Simulation summary

reaction Rh(MeCp)(chd)* + O* → Rh(cyclo[CH2CHCHCHCHCH])(MeCp)* + OH* on Rh(211), chd: 1,3-cyclohexadiene by harmonic transition-state theory on optB88-vdW//rev-vdW-DF2 (remark: the same calculation in rev-vdW-DF2 missed its lab check on barriers) => log10 of the forward rate constant in site⁻¹ s⁻¹ at 200 °C and unit coverages 2.4, log10 of the forward rate constant in site⁻¹ s⁻¹ at 300 °C and unit coverages 4.3, log10 of the forward rate constant in site⁻¹ s⁻¹ at 400 °C and unit coverages 5.7